## a-SiO2, reaction Si-O + H2O → Si-OH + H-O of one molecule with one Si-O bond, at one 1.62 Å bond picked as typical, with the attacked Si bonded to 4 O, and the leaving O to 2 Si at an angle of 128° to the bond
r2SCAN+rVV10 results
remark: this method missed its lab check on reaction energies; a learned potential made the glass
Gibbs energy of reaction ΔrG (25 °C, all partial pressures 1 bar): 1.05 eV
Gibbs energy of reaction ΔrG (400 °C, all partial pressures 1 bar): 1.64 eV
Gibbs energy of reaction ΔrG (900 °C, all partial pressures 1 bar): 2.36 eV

## Si-rich a-SiN:H with 13 at.% H (Si52N56H16 model), reaction Si-Si + HF → Si-F + H-Si of one molecule with one Si-Si bond, at one 2.44 Å bond picked for a low product, with the attacked Si bonded to 3 N and 1 Si, and the leaving Si to 3 N and 1 Si at angles of 90°, 114° and 119° to the bond
r2SCAN+rVV10 results
remark: this method missed its lab check on reaction energies; the glass is a bond-switching model
Gibbs energy of reaction ΔrG (25 °C, all partial pressures 1 bar): -1.29 eV
Gibbs energy of reaction ΔrG (400 °C, all partial pressures 1 bar): -0.68 eV
Gibbs energy of reaction ΔrG (900 °C, all partial pressures 1 bar): 0.10 eV

## hydrogenated amorphous silicon carbonitride (SiCN:H) with 39% H (modelled as Si36N22C28H54), reaction Si-N + H2O → Si-OH + H-N of one molecule with one Si-N bond, at one 1.72 Å bond picked as typical, with the attacked Si bonded to 4 N, and the leaving N to 3 Si at angles of 120° and 127° to the bond
r2SCAN+rVV10 results
remark: this method missed its lab check on reaction energies; the glass is a bond-switching model; other bonds change too; the attacked bond doesn't fully break
Gibbs energy of reaction ΔrG (25 °C, all partial pressures 1 bar): 1.55 eV
Gibbs energy of reaction ΔrG (400 °C, all partial pressures 1 bar): 2.23 eV
Gibbs energy of reaction ΔrG (900 °C, all partial pressures 1 bar): 3.10 eV

## a-SiO_x with x = 1.5 (simulation cell: Si44O66), reaction Si-O + HF → Si-F + H-O of one molecule with one Si-O bond, at one 1.63 Å bond picked as typical, with the attacked Si bonded to 3 O and 1 Si, and the leaving O to 2 Si at an angle of 137° to the bond
r2SCAN+rVV10 results
remark: this method missed its lab check on reaction energies; the glass is a bond-switching model
Gibbs energy of reaction ΔrG (25 °C, all partial pressures 1 bar): 0.84 eV
Gibbs energy of reaction ΔrG (400 °C, all partial pressures 1 bar): 1.40 eV
Gibbs energy of reaction ΔrG (900 °C, all partial pressures 1 bar): 2.13 eV